Computed values

Sc-doped GaSb (F-43m, 5.5×10²⁰ cm⁻³, 3.12% of Ga sites substituted), periodic array of neutral dopants, at the undoped r2SCAN+rVV10 lattice, site symmetry -43m
functional: r2SCAN meta-GGA
remark: not checked against measurements
mean nearest-neighbour distance of scandium: 2.790 Å
off-site displacement of the scandium atom: 0.00 Å
mean nearest-neighbour distance at the substitution site in the pristine host: 2.643 Å